Task: estimate the DFT (PBEsol) result for monoclinic ordered In₀.₂₅Al₀.₇₅As (No. 8).
Answer: lattice constant a 15.13 Å, cell parameter along the b axis 4.075 Å, unit-cell parameter c 7.048 Å, density ρ 4.276 g/cc, mean NN distance 2.474 Å and interaxial angle β in the conventional cell 117.7 degrees

Task: estimate the DFT (PBEsol) result for Br substituting for Te in Sc6NiTe2 (P31m) (1 in 6).
Answer: substitution energy 0.78 eV

Task: estimate the HSE06 hybrid DFT result for an ultrathin sheet of tetradymite-type Sb₂SeTe₂ (No. 166) (3L).
Answer: ionization potential (IP) 4.80 eV

Task: estimate the MACE-MPA-0 (machine-learned potential) result for a (101̄0)-oriented surface of rhombohedral ordered KCl₀.₅Br₀.₅ (No. 166) (thickness t = 6.4 Å).
Answer: γ_surf 0.31 J/m^2